Simulation summary

Task: estimate the r2SCAN meta-GGA result for Er3BeCrS7 (P63).
Answer: G-modulus 43.7 GPa, Young's modulus E 105 GPa, Poisson's ratio 0.20, calculated density 5.59 g/cc, bulk modulus B 57.8 GPa and elastic anisotropy (universal index) 0.08